CBrN (R3m, rhombohedral); HSE06+BSE; ground-state direct-exciton binding energy: 2.890 eV; E$_{X}$ (lowest bright state): 4.107 eV; n$_{BSE}$(589 nm): 1.803
C$_{4}$H$_{12}$F$_{4}$O$_{2}$Te$_{2}$Pb$_{2}$ (P$\bar{1}$, triclinic), 4.5 GPa; HSE06+BSE; ground-state direct-exciton binding energy: 0.646 eV; E$_{X}$ (lowest bright state): 3.523 eV; n$_{BSE}$(589 nm): 2.134
RbMgBiCl$_{6}$ (P312, trigonal); HSE06+BSE; ground-state direct-exciton binding energy: 1.363 eV; E$_{X}$ (lowest bright state): 3.756 eV; threshold energy for strong absorption (10 per micrometer): 3.742 eV; reflectivity at 589 nm: 10.54 %; refractive index at a wavelength of 589 nm: 1.962
MgLi$_{2}$SiSe$_{4}$ (I$\bar{4}$2m, tetragonal); HSE06+BSE; ground-state direct-exciton binding energy: 0.517 eV; reflectivity at 589 nm: 17.31 %; refractive index at a wavelength of 589 nm: 2.425
C$_{14}$H$_{12}$Cl$_{6}$Si$_{2}$ (P$\bar{1}$, triclinic); HSE06+BSE; ground-state direct-exciton binding energy: 1.916 eV; E$_{X}$ (lowest bright state): 4.330 eV; n$_{BSE}$(589 nm): 1.841
perovskite RbCaH$_{3}$, +2.4% (001) biaxial strain; G0W0+BSE; ground-state direct-exciton binding energy: 0.697 eV; E$_{X}$ (lowest bright state): 5.097 eV; n$_{BSE}$(589 nm): 1.815
SrPbW$_{2}$O$_{8}$ (I$\bar{4}$, tetragonal); HSE06+BSE; ground-state direct-exciton binding energy: 1.023 eV; E$_{X}$ (lowest bright state): 4.254 eV; n$_{BSE}$(589 nm): 2.200
Ca2LaBiO6 (C2/m); G0W0+BSE (remark: doubtful); ground-state direct-exciton binding energy: 0.770 eV; n$_{BSE}$(589 nm): 2.104
SrHfTeO$_{6}$ (P312, trigonal); G0W0+BSE; ground-state direct-exciton binding energy: 0.994 eV; n$_{BSE}$(589 nm): 1.862
Cs$_{3}$SbF$_{6}$ (R3, rhombohedral), with the lattice vectors of Rb$_{3}$SbF$_{6}$; HSE06+BSE; ground-state direct-exciton binding energy: 1.645 eV; E$_{X}$ (lowest bright state): 4.355 eV; n$_{BSE}$(589 nm): 1.733
SrO$_{2}$ (I4/mmm, tetragonal), +2% strain applied along the [100] axis; HSE06+BSE; ground-state direct-exciton binding energy: 1.470 eV; n$_{BSE}$(589 nm): 1.885
HgGaF$_{5}$ (Immm, orthorhombic); HSE06+BSE; ground-state direct-exciton binding energy: 1.169 eV; n$_{BSE}$(589 nm): 1.618
RaSnCl$_{6}$ (R$\bar{3}$, rhombohedral); HSE06+BSE; ground-state direct-exciton binding energy: 1.457 eV; E$_{X}$ (lowest bright state): 3.148 eV; n$_{BSE}$(589 nm): 1.980
Na$_{2}$Mn$_{3}$Cl$_{8}$ (R$\bar{3}$m, rhombohedral), moments aligned ↑↑↓; HSE06+BSE; ground-state direct-exciton binding energy: 1.283 eV; n$_{BSE}$(589 nm): 1.764
Sr$_{2}$CN$_{2}$H$_{2}$ (P$\bar{3}$m1, trigonal); HSE06+BSE; ground-state direct-exciton binding energy: 0.960 eV; E$_{X}$ (lowest bright state): 3.909 eV; n$_{BSE}$(589 nm): 2.035
SrPbTeO6 (P312); G0W0+BSE; ground-state direct-exciton binding energy: 0.638 eV; n$_{BSE}$(589 nm): 2.031